Computed values

r²SCAN predicts that BiRuS (space group P2₁/c, No. 14) has an electronic contribution to the dielectric constant of 25.4, an ionic contribution to the dielectric constant of 10.7, a refractive index n of 5.04, a birefringence of 0.470, a normal-incidence reflectance below the band gap of 0.447 and a high-frequency polarizability α_∞ of 12.6 Å³ per formula unit.
r2SCAN+U and HSE06 predicts that CaFeF₅ (space group P2₁/c, No. 14) has an electronic contribution to the dielectric constant of 2.19, an ionic contribution to the dielectric constant of 5.19, a refractive index n of 1.48, a birefringence of 0.012, a normal-incidence reflectance below the band gap of 0.038 and a high-frequency polarizability α_∞ of 6.76 Å³ per formula unit.
r²SCAN predicts that Si2BP (space group I-42d) has an electronic contribution to the dielectric constant of 10.3, an ionic contribution to the dielectric constant of 1.49, a refractive index n of 3.21, a birefringence of 0.076, a normal-incidence reflectance below the band gap of 0.276 and a high-frequency polarizability α_∞ of 11.0 Å³ per formula unit.
HSE predicts that BaLa₂ZnS₅ (space group I4/mcm, No. 140) has an electronic contribution to the dielectric constant of 5.95, a refractive index n of 2.44, a birefringence of 0.037, a normal-incidence reflectance below the band gap of 0.175 and a high-frequency polarizability α_∞ of 32.6 Å³ per formula unit.